First-principles data

formula, symmetry, system, method, remark, result
Al, Fm-3m, "randomly placed F atoms on Al sites, 12.0 per 100 lattice sites, atoms at rest, averaged over directions", r2SCAN + Kubo-Greenwood on PBEsol geometries, the lattice partly rebuilt itself on relaxing, residual resistivity 44.0 μΩ cm; residual resistivity per defect concentration 3.7 μΩ cm per % of sites
amorphous phase of Ru60Ta15N25, -, "melt-quenched, static structure", r2SCAN + Kubo-Greenwood on PBEsol geometries, "this method missed its lab check on glasses; its elements have begun to separate, so it may depend on the cell's size; a learned potential made the glass", residual resistivity 155 μΩ cm
TiSi2, Fddd, "randomly placed Rh atoms on Ti sites, 11.9 per 100 lattice sites, or 36% of the Ti sites, atoms at rest, averaged over directions", PBEsol + Kubo-Greenwood, -, residual resistivity 257 μΩ cm; residual resistivity per defect concentration 22 μΩ cm per % of sites
NiSi, "Pnma, no. 62", "S randomly substituted for Si, 24% of Si sites, equivalent to 12.0 per 100 total lattice sites, no thermal vibrations, isotropic average", PBEsol + Kubo-Greenwood, -, residual resistivity 98.3 μΩ cm; residual resistivity per defect concentration 8.2 μΩ cm per % of sites
Ir, "Fm-3m, no. 225", "W randomly substituted for Ir, defect-to-lattice-site ratio 12.0:100, frozen ions, orientationally averaged", r2SCAN + Kubo-Greenwood on PBEsol geometries, "spin-orbit coupling, which is left out, would probably raise it", residual resistivity 29.4 μΩ cm; residual resistivity per defect concentration 2.4 μΩ cm per % of sites
W, Im-3m, "randomly placed Ta atoms on W sites, 12.0 per 100 lattice sites, atoms at rest, averaged over directions", r2SCAN + Kubo-Greenwood on PBEsol geometries, "the extrapolation to zero broadening is over 20% unsure; spin-orbit coupling, which is left out, would probably raise it", residual resistivity 4.4 μΩ cm; residual resistivity per defect concentration 0.37 μΩ cm per % of sites
Ru2Al3, I4/mmm, "randomly placed Ru atoms on Al sites, 3.0 per 100 lattice sites, or 5% of the Al sites, begun with parallel moments, atoms at rest, averaged over directions, two spin channels in parallel", LDA + Kubo-Greenwood on PBEsol geometries, "over 15% unsure, as the sampled cells differ; spin mixing could raise it; relaxed without spin", residual resistivity 117 μΩ cm; residual resistivity per defect concentration 39 μΩ cm per % of sites
amorphous phase of W60B15N25, -, "melt-quenched, static structure", r2SCAN + Kubo-Greenwood on PBEsol geometries, this method missed its lab check on glasses; some light atoms bonded to each other; a learned potential made the glass, residual resistivity 186 μΩ cm
RuAl, "Pm-3m, no. 221", "In randomly substituted for Ru, 6% of Ru sites, equivalent to 2.8 per 100 total lattice sites, no thermal vibrations, isotropic average", PBEsol + Kubo-Greenwood, -, residual resistivity 20.9 μΩ cm; residual resistivity per defect concentration 7.4 μΩ cm per % of sites
CoSi2, "Fm-3m, no. 225", "Sb randomly substituted for Si, 4% of Si sites, equivalent to 2.9 per 100 total lattice sites, no thermal vibrations, isotropic average", r2SCAN + Kubo-Greenwood on PBEsol geometries, the extrapolation to zero broadening is over 20% unsure, residual resistivity 3.3 μΩ cm; residual resistivity per defect concentration 1.1 μΩ cm per % of sites